First-principles data

With r²SCAN, we obtain for the B-S pair (interstitial B and S on Cu's site) in copper [Fm-3m, cubic] (108-site supercell, 1.83 Å apart, sharing no host neighbours, B beside 4 Cu) a change in the relaxation volume on pairing of -1.0 Å³, a largest displacement of a host atom of 0.16 Å, a Bader charge of B of 0.27 e, a shortest B-Cu distance of 2.03 Å, a Bader charge of S of -1.02 e and a shortest S-Cu distance of 2.23 Å.

Calculations on the Ti-S pair (Ti on Al's site and S off-centre on a vacant Al site) in Al [Fm-3m] (108-site supercell, 4.29 Å apart, on lattice sites 3.99 Å apart, sharing no host neighbours, S beside 3 Al) with r²SCAN yield a change in the relaxation volume on pairing of -0.8 Å³, a largest displacement of a host atom of 0.15 Å, a Bader charge of Ti of 0.92 e, a shortest Ti-Al distance of 2.78 Å, a displacement of Ti off the lattice site of 0.03 Å and a Bader charge of S of -1.79 e.

With r²SCAN, we obtain for the Ti-N pair (Ti on Ir's site and interstitial N) in iridium [Fm-3m, cubic] (108-site supercell, 4.22 Å apart, sharing 1 host neighbour, N beside 4 Ir) a change in the relaxation volume on pairing of -0.1 Å³, a largest displacement of a host atom of 0.26 Å, a Bader charge of Ti of 1.58 e, a shortest Ti-Ir distance of 2.56 Å, a displacement of Ti off the lattice site of 0.04 Å and a Bader charge of N of -0.85 e.

With r²SCAN, we obtain for the O-O pair (interstitial O) in ruthenium [P6<sub>3</sub>/mmc, hexagonal] (96-site supercell, 2.48 Å apart, sharing 1 host neighbour, each O beside 4 Ru) a change in the relaxation volume on pairing of 0.0 Å³, a largest displacement of a host atom of 0.56 Å, a Bader charge of O of -0.96 e, a shortest O-Ru distance (the lower of its 2 distinct values) of 1.89 Å and a shortest O-Ru distance (the higher of its 2 distinct values) of 1.91 Å.

With r²SCAN, we obtain for the Al-Al pair (Al on Mo's site) in molybdenum [Im-3m, cubic] (108-site supercell, 5.23 Å apart, on lattice sites 5.23 Å apart, sharing 2 host neighbours) a change in the relaxation volume on pairing of 0.0 Å³, a largest displacement of a host atom of 0.05 Å, a Bader charge of Al of 1.04 e, a shortest Al-Mo distance of 2.76 Å and a displacement of Al off the lattice site of 0.00 Å.